Computed values

monoclinic HfO₂ [No. 14], complex of a Li interstitial and a substitutional Y impurity at the Hf site, charge +1, spin 1/2, about C1 symmetry, nucleus: Y with 7 O at 2.16 to 2.35 Å, part of the defect, 2.28 Å from the atom with the most spin
functional: PBEsol on HSE06 geometries
remark: a lower, rearranged state exists
atomic spin population (Voronoi partitioning): -0.004 electrons